{"formula": "monoclinic hafnium(IV) oxide", "sg": "P2_1/c", "case": "Se incorporated on the O sublattice (SeO), O site with Hf coordination number 4 and average bond distance 2.20 Å, supercell moment 1 μB for charge +5, 0 μB for charge +4", "xc": "DFT-HSE06", "remark": "it has rearranged away from the named sites; one charge is never the lowest (negative U); an unsure charge correction; the host also self-traps holes; such energies were too low in their lab check", "E_abs for hole photoemission to the valence band from q = +5 (vertical) [eV]": 1.00}